DFT results

## film of NbAs(001) [I41md] on ZnO(11-20) [P63mc]
r2SCAN+rVV10 results
minimum interfacial distance: 2.21 Å
interface dipole (ID): -0.385 eV

## P-3m1 Pr2O2Se(0001) on Fd-3m Si(111), fit 4
r2SCAN+rVV10 results
minimum interfacial distance: 1.73 Å